Computed values

crystal; space group; case; functional; remark; result
β-Ga2O3; -; Va_O-Va_O associate, in its lowest form at each charge; r2SCAN; not checked against measurements; "lowest principal value of the elastic dipole (positive if it expands the crystal) (charge 0) -20.0 eV; middle principal value of the elastic dipole (positive if it expands the crystal) (charge 0) -2.8 eV; highest principal value of the elastic dipole (positive if it expands the crystal) (charge 0) 1.1 eV"
the reaction Ru(acac)* → Ru(CH3C(O)CHC(CH2)O)* + H* on Ru(10-15); -; acac: acetylacetonate; optB88-vdW//rev-vdW-DF2; the same calculation in rev-vdW-DF2 missed its lab check; activation barrier from the adsorbed reactant 0.47 eV
non-crystalline SiO2 with 4.1 surface OH groups per square nanometer; -; "reaction [C2H3O2]* + Mo(CO)6 → [C2H3O2]Mo(CO)5* + CO at a full inhibitor layer of acetic acid (bound by AcOH + OH* → C2H3O2* + H2O; 3.4 per nm²), 1.45 nm² cell, gas at 10 Pa"; transition-state theory on HSE06-D3(BJ)//r2SCAN+rVV10; "not checked against measurements; one patch of a glass that a learned potential made; the slab has a lower form; with estimated vibrations"; "Arrhenius activation energy of desorption of the gaseous product (250 °C) 0.13 eV; log10 of the rate constant of desorption of the gaseous product in s⁻¹ (250 °C) 12.3"
gas-phase reaction HfCl4(NH2Me) → HfCl4 + MeNH2; -; -; a collision-limit estimate on ωB97M-V//PBE0-D3(BJ); not checked against measurements; "log10 of an upper bound on the high-pressure rate constant in s⁻¹ (200 °C) 5.7; log10 of an upper bound on the high-pressure rate constant in s⁻¹ (300 °C) 7.8; log10 of an upper bound on the high-pressure rate constant in s⁻¹ (400 °C) 9.3"
SiCl3F on Ni/Si-terminated NiSi(111); -; -; optB88-vdW//rev-vdW-DF2; the same calculation in rev-vdW-DF2 missed its lab check on binding energies; "harmonic free energy of adsorption at 10 Pa (200 °C) 0.71 eV; harmonic free energy of adsorption at 10 Pa (300 °C) 0.95 eV; harmonic free energy of adsorption at 10 Pa (400 °C) 1.18 eV"
a shorted capacitor of polar (Pca21) Hf0.5Zr0.5O2 (001) between Ti-ended TiN(111) electrodes; -; 8 cation planes thick, ordered alloy, rock-salt TiN strained to fit the film, abrupt single-domain model, polarization counted from cubic fluorite, with 1/2 F added for each outermost cation at its top interface, at the bottom electrode; r2SCAN+rVV10; "this method missed its lab check; sensitive to spin; includes any change in the interface's bonding"; "change in the electron barrier on polarization switching (pointing away from the electrode minus toward it) 0.41 eV; change in the electron barrier on polarization switching (pointing away from the electrode minus toward it, scaled to a thick film) 0.43 eV; effective screening length 0.035 Å"
the reaction (CH3)3CNH2* → CH3C(CH3)CH3* + NH2* on Mo/N-terminated β-Mo2N(001); -; -; harmonic transition-state theory on r2SCAN+rVV10//rev-vdW-DF2; the same calculation in rev-vdW-DF2 missed its lab check on barriers; "log10 of the forward rate constant in s⁻¹ (200 °C) 0.1; log10 of the forward rate constant in s⁻¹ (300 °C) 2.4; log10 of the forward rate constant in s⁻¹ (400 °C) 4.0; log10 of the backward rate constant in s⁻¹ (300 °C, per site at unit coverages) -2.0; log10 of the reaction probability per collision from the gas (300 °C) -0.4"
8-formula-unit anatase TiO2 cell containing 2 Al_Ti and 1 oxygen vacancy (V_O); -; lowest arrangement found, stress-free, space group P-1, the ideal anatase cell's axes a ≤ b; PBEsol; "the same calculation in r2SCAN+rVV10 missed its lab check; the anatase cell is partly reconstructed; a lower form of the anatase cell exists"; "soft-mode frequency along a 355 cm-1; soft-mode frequency along b 66 cm-1; soft-mode frequency along c 66 cm-1; soft-mode share of the ionic permittivity along a 0.11; soft-mode share of the ionic permittivity along b 0.20; soft-mode share of the ionic permittivity along c 0.14"
bare anatase TiO2(101); -; ordered monolayer of the amine C10H6F17N (R-NH2 → RNH2*, R = 1H,1H,2H,2H-perfluorodecyl), 2.58 molecules per nm², 1 per cell; rev-vdW-DF2; this kind of calculation missed its lab check; monolayer thickness (from the uncoated surface's top atom to the molecules', not counting H) 10.5 Å
inward diffusion of O at the ferromagnetic Co(0001) surface; -; 2.1 O atoms/nm², from its most stable site on the surface to that up to 2.15 Å deep; BEEF-vdW + harmonic transition-state theory on rescaled rev-vdW-DF2 geometries and vibrations; -; "log10 of the rate constant in s⁻¹ (200 °C) -14.5; log10 of the rate constant in s⁻¹ (300 °C) -9.8; log10 of the rate constant in s⁻¹ (400 °C) -6.4"
amorphous Ga-Zn mixed oxide with a molar Ga-to-Zn ratio of 5:1; -; "O atom (neighbours Ga at 1.86 Å (which has 4 O), Ga at 1.90 Å (4 O), Ga at 1.97 Å (3 O); 2.76 Å from the defect) at an O vacancy (charge +1; the missing O was bonded to 2 Ga and 1 Zn; nearest metals Ga at 1.8 Å, Zn at 2.0 Å, Ga at 2.7 Å, Ga at 3.2 Å and Ga at 3.7 Å)"; r2SCAN; "a learned potential made the glass; this form is never the stable one in HSE06"; "net s spin on the atom (in its PAW sphere) 0.009 electrons; net p spin on the atom (in its PAW sphere) 0.068 electrons"
alpha-Ge; -; K_Ge; DD-RSH-CAM; "a further charge may be stable; this method missed its lab check"; highest stable charge 0.00 e
fluorinated wurtzite ZnO(10-10), with 11.9 F per nm²; -; ligand transfer F* + HBr → Br* + HF, which hands Br to a top Zn atom (originally bonded to 4 F and 1 O), 1.34 nm² cell; r2SCAN+rVV10; "this method missed its lab check on barriers; a higher saddle may lie on the way; the saddle covers only a later part of the step; the surface is metastable, as it has a lower form"; "activation barrier (from the adsorbed state) 0.04 eV; transition-state energy (relative to the separated reactants) -0.40 eV; overall barrier (largest rise from any state to a later one, desorption included) 0.32 eV"
β-Si3N4; -; Si_N-Va_N associate, charge +1, spin 1/2, on the N site with 3 Si at a mean 1.73 Å and the N site with 3 Si at a mean 1.74 Å, about C1 symmetry; DD-PBE0 on HSE06 geometries; -; "net spin on all the N atoms 0.29 electrons; net spin on all the Si atoms 0.71 electrons"
cubic ZrPt3; -; r2SCAN structure; HSE06; -; product ρλ of resistivity and mean free path (constant mean free path) 74.6 ×10⁻¹⁶ Ω m²
titanium silicide TiSi2; #70; C54 structure, axes b < a < c, in shear on (011) along [0-11], other stresses relaxed; r2SCAN; not checked against measurements; engineering shear strain at the peak stress 24.5 %
amorphous mixed oxide of indium, gallium and zinc in the atomic proportions 5:1:6; -; "O atom (neighbours Zn at 1.98 Å (which has 4 O), Zn at 2.00 Å (4 O), In at 2.04 Å (4 O); 3.4 Å from the defect) at interstitial H (charge -1; as H on metal; nearest metals Zn at 1.6 Å, In at 2.0 Å, Zn at 3.0 Å, Ga at 3.1 Å and Zn at 3.2 Å)"; r2SCAN ΔSCF; "not checked against measurements; a learned potential made the glass; usually not the lowest form at this charge; without the cell's charged background, about 0.2 eV higher per unit of positive charge"; core-level O 1s binding-energy shift (relative to its element's mean in the defect-free film) -0.23 eV
bare Mo(110) versus methylated amorphous SiO2 (a model of SiOCH), with 2.8 Si-CH3 and 1.4 OH per nm²; -; "initial uptake of bis(ethylcyclopentadienyl)ruthenium after the inhibitor acetylacetone (enol) (100 Pa; a full layer wherever it stays), precursor at 10 Pa"; transition-state theory on r2SCAN+rVV10 (no better than guessing on published processes); "this method missed its lab check on sticking probabilities; first steps on ideal surfaces, not a film's selectivity; one patch of a glass that a learned potential made; the limits are for a further step that takes 1 s or no time; the slab may have a lower form; this approach missed its lab check on selectivity; uptake on Mo(110) may be too high; uptake on SiOCH may be too high"; "lower limit of log10 of the uptake rate on Mo(110) over that on SiOCH (150 °C) -7.5; upper limit of log10 of the uptake rate on Mo(110) over that on SiOCH (150 °C) -3.5"
free pair of neutral iron and copper atoms; -; lowest electronic state found, spin-unrestricted; scalar-relativistic LDA; unlike r2SCAN's; "net number of unpaired spins (1.6 Å apart) 3; net number of unpaired spins (1.8 Å apart) 3; net number of unpaired spins (2 Å apart) 3"
LiMg2Ga intermetallic; #225; r2SCAN structure; r2SCAN + Boltzmann transport with a constant mean free path; not checked against measurements; "transverse orbital magnetoresistance Δρ/ρ (averaged over three axes, with field times mean free path at 100 T nm) 2.6 %; transverse orbital magnetoresistance Δρ/ρ (averaged over three axes, with field times mean free path at 1000 T nm) 81 %; longitudinal orbital magnetoresistance Δρ/ρ (averaged over three axes, with field times mean free path at 100 T nm) 1.5 %; longitudinal orbital magnetoresistance Δρ/ρ (averaged over three axes, with field times mean free path at 1000 T nm) 32 %"
the gas-phase dissociation InHBr2 → InHBr + Br; -; -; r2SCAN-D4//ωB97X-D3(BJ); not checked against measurements; bond dissociation energy at 0 K 3.37 eV
gas-phase dissociative electron attachment e⁻ + n-C4F9 → n-C3F7⁻ + CF2; -; parent molecule: nonafluorobutyl radical; PBE0-D3(BJ)//ωB97X-D3(BJ); not checked against measurements; thermochemical threshold energy at 0 K 0.62 eV
free pair of neutral zirconium and rhodium atoms; -; lowest electronic state found, spin-unrestricted; scalar-relativistic ωB97M-V; unlike r2SCAN's; "net number of unpaired spins (0.45 Å apart) 1; net number of unpaired spins (0.5 Å apart) 1"
isolated Ta atom on suspended single-layer h-BN containing a hexavacancy (one hexagonal ring removed); -; -; RPBE on r2SCAN+rVV10 geometries; the same calculation in r2SCAN+rVV10 missed its lab check; "binding energy (at its deepest site, against the free atom, positive if bound) 7.50 eV; energy relative to an adatom on the pristine sheet (at its deepest site) -7.40 eV"
am-InGaZnO4; -; "O atom (neighbours Zn at 1.97 Å (which has 5 O), In at 2.17 Å (4 O), In at 2.17 Å (5 O), In at 2.21 Å (5 O); 3.07 Å from the defect) at an O vacancy (charge +1; the missing O was bonded to 2 In, 1 Ga and 1 Zn; nearest metals In at 2.1 Å, In at 2.2 Å, Ga at 2.4 Å, Zn at 2.5 Å and In at 3.2 Å)"; r2SCAN; "not checked against measurements; a learned potential made the glass; this form is never the stable one in HSE06"; "isotropic ¹⁷O hyperfine coupling -78.0 MHz; principal ¹⁷O hyperfine value (smallest in size) -64.0 MHz; principal ¹⁷O hyperfine value (middle in size) -64.0 MHz; principal ¹⁷O hyperfine value (largest in size) -105 MHz"
non-crystalline HfO2 with 6.7 surface OH groups per square nanometer; -; pyrrole adsorbed, 1.19 nm² cell; rev-vdW-DF2//r2SCAN+rVV10; "not checked against measurements; one patch of a glass that a learned potential made"; molecular adsorption energy (negative if bound) -0.70 eV
an isolated pair of neutral Mg and P atoms; -; lowest electronic state found, relative to the separate atoms; scalar-relativistic CCSD(T); not checked against measurements; "interaction energy (0.125 Å apart) 9282.5 eV; interaction energy (0.15 Å apart) 6843.4 eV; interaction energy (0.2 Å apart) 4029.3 eV; interaction energy (0.25 Å apart) 2534.8 eV; interaction energy (0.3 Å apart) 1687.6 eV; interaction energy (0.35 Å apart) 1185.1 eV"
gaseous Zr(OMe)4(OH2)⁺; -; doublet, cation of: aquatetramethoxozirconium; ωB97X-D3(BJ); -; "Hirshfeld charge on the Zr atom 0.84 e; least positive Hirshfeld charge on one methoxo ligand -0.15 e; most positive Hirshfeld charge on one methoxo ligand 0.29 e; Hirshfeld charge on the aqua ligand 0.31 e; Hirshfeld spin population on the Zr atom 0.00; lowest Hirshfeld spin population on one methoxo ligand 0.00"
the gas-phase reaction CH3C(O)OH + SiH(NH2)3 → H2 + Si(NH2)3(OC(O)(CH3)); -; "second reactant: a molecular model of a hydride on nitride; surface modeled: silicon nitride"; PBE0-D3(BJ)//ωB97X-D3(BJ); not checked against measurements; activation enthalpy at 298 K (from separated reactants, singlet path) 61.2 kJ/mol
Al(111) + 3.6 F nm⁻² (terrace); -; etch step *AlF2 + *F → AlF3(g) (the Al is an adatom, and takes F from the terrace), 1.10 nm² cell; RPBE//r2SCAN+rVV10; "not checked against measurements; a higher saddle may lie on the way"; "activation barrier -0.13 eV; reverse barrier (from the adsorbed products) 0.36 eV; overall barrier (largest rise from any state to a later one, desorption included) 0.45 eV"
gas-phase dissociation NbMe5⁻ → NbMe4⁻ + CH3; -; -; ωB97M-V//ωB97X-D3(BJ); not checked against measurements; dissociation energy at 0 K 2.08 eV
oxygen vacancy with 2 incorporated hydrogen atoms near the interface of amorphous Al2O3 on amorphous InGaZnO4; -; 0.4 Å into the amorphous Al2O3 from interface 2; HSE06; "one site in one model; one charge is only metastable; this method missed its lab check"; "transition level above valence band of amorphous InGaZnO4 (+2/+1) 5.34 eV; transition level above valence band of amorphous InGaZnO4 (+2/0) 3.71 eV"